Calculated properties

thermal ALD of TaN on N-terminated ε-TaN(10-11) from TaF5, then H2, then NH3, doses: 10 Pa for 2 s then 100 Pa for 10 s then 100 Pa for 10 s, with 5 s purges by a mean-field microkinetic model on r²SCAN+rVV10//rev-vdW-DF2 (worse than guessing on published processes) (remark: this model missed its lab check; the model lacks some of a nitride's states, so a lack of growth may be false; no growth of TaN; that may be false, as this functional puts deposition too far uphill; not yet steady) → net N growth per cycle (100 °C) 0.034 atoms/nm², net Ta growth per cycle (100 °C) 0.00 atoms/nm²